Simulation summary

compound	space group	method	result
LaAg₂Zn₂	#139	PBEsol	second-order elastic constant C33 114.9 GPa; second-order elastic constant C44 40.16 GPa; ν (Hill average) 0.380; longitudinal sound velocity vl (polycrystalline) 3.806 km/s; speed of sound (shear waves, polycrystal) 1.676 km/s; ΘD (elastic) 207.7 K
Cr₂WMoN₄	#187	PBEsol	second-order elastic constant C33 793.5 GPa; second-order elastic constant C44 237.9 GPa; ν (Hill average) 0.239; longitudinal sound velocity vl (polycrystalline) 8.254 km/s; speed of sound (shear waves, polycrystal) 4.830 km/s; ΘD (elastic) 766.8 K
Cs4BeAs2	R-3m	PBEsol	second-order elastic constant C33 33.13 GPa; second-order elastic constant C44 4.66 GPa; highest Γ-point phonon frequency of the simulation cell 768.8 cm-1; ν (Hill average) 0.303; longitudinal sound velocity vl (polycrystalline) 2.397 km/s; speed of sound (shear waves, polycrystal) 1.275 km/s
HfTa₃WC₅	#107	PBEsol	second-order elastic constant C33 739.5 GPa; second-order elastic constant C44 173.2 GPa; ν (Hill average) 0.232; longitudinal sound velocity vl (polycrystalline) 6.526 km/s; speed of sound (shear waves, polycrystal) 3.854 km/s; ΘD (elastic) 571.4 K
SrRuP	#129	PBEsol	second-order elastic constant C33 36.34 GPa; second-order elastic constant C44 17.38 GPa; ν (Hill average) 0.200; longitudinal sound velocity vl (polycrystalline) 4.129 km/s; speed of sound (shear waves, polycrystal) 2.529 km/s; ΘD (elastic) 290.6 K
LaPtAuAl₂	#129	PBEsol	second-order elastic constant C33 161.1 GPa; second-order elastic constant C44 39.63 GPa; ν (Hill average) 0.391; longitudinal sound velocity vl (polycrystalline) 3.945 km/s; speed of sound (shear waves, polycrystal) 1.672 km/s; ΘD (elastic) 208.1 K
Hf₅Fe₄Cu	#123	PBEsol	second-order elastic constant C33 295.6 GPa; second-order elastic constant C44 64.11 GPa; ν (Hill average) 0.309; longitudinal sound velocity vl (polycrystalline) 4.646 km/s; speed of sound (shear waves, polycrystal) 2.442 km/s; ΘD (elastic) 328.4 K
Zr₆RuIn₂	#189	PBEsol	second-order elastic constant C33 159.6 GPa; second-order elastic constant C44 47.65 GPa; ν (Hill average) 0.325; longitudinal sound velocity vl (polycrystalline) 4.692 km/s; speed of sound (shear waves, polycrystal) 2.387 km/s; ΘD (elastic) 287.8 K
TiNbSb	#129	PBEsol	second-order elastic constant C33 304.6 GPa; second-order elastic constant C44 80.53 GPa; ν (Hill average) 0.266; longitudinal sound velocity vl (polycrystalline) 5.677 km/s; speed of sound (shear waves, polycrystal) 3.207 km/s; ΘD (elastic) 404.0 K
WMoCr	P4/nmm	PBEsol	second-order elastic constant C33 497.6 GPa; second-order elastic constant C44 101.7 GPa; ν (Hill average) 0.315; longitudinal sound velocity vl (polycrystalline) 5.904 km/s; speed of sound (shear waves, polycrystal) 3.070 km/s; ΘD (elastic) 422.9 K
Zr₄NiZn₃	#123	PBEsol	second-order elastic constant C33 146.1 GPa; second-order elastic constant C44 32.00 GPa; ν (Hill average) 0.392; longitudinal sound velocity vl (polycrystalline) 4.687 km/s; speed of sound (shear waves, polycrystal) 1.975 km/s; ΘD (elastic) 257.0 K
Sc₄Rh₂Ga	#166	PBEsol	second-order elastic constant C33 146.6 GPa; second-order elastic constant C44 44.14 GPa; ν (Hill average) 0.375; longitudinal sound velocity vl (polycrystalline) 5.008 km/s; speed of sound (shear waves, polycrystal) 2.243 km/s; ΘD (elastic) 284.1 K